Formula; System; Method; Remark; Isotropic ¹¹⁵In HFCC [MHz]; Principal ¹¹⁵In hyperfine coupling constant of least magnitude [MHz]; ¹¹⁵In hyperfine interaction along the principal axis of second-strongest coupling [MHz]; A_max(¹¹⁵In) (hyperfine principal value of largest magnitude) [MHz]
amorphous InGaZnO4; "In atom (neighbours O at 2.10, 2.13, 2.15, 2.23, 2.26 and 2.40 Å; nearest metal Zn at 3.07 Å; 4.02 Å from the defect) at an O vacancy holding one H (charge 0; as H on metal; the missing O was bonded to 1 In, 1 Ga and 1 Zn; nearest metals Ga at 1.6 Å, In at 1.8 Å, Ga at 2.6 Å, Ga at 3.5 Å and Ga at 3.6 Å)"; r2SCAN; "not checked against measurements; a learned potential made the glass; the structure isn't a minimum in HSE06; this method's Ga and In couplings were 30 to 70% too small in two measured radicals; the isotropic part lacks core polarization; this form is never the stable one in HSE06"; 70.1; 68.1; 68.1; 74.2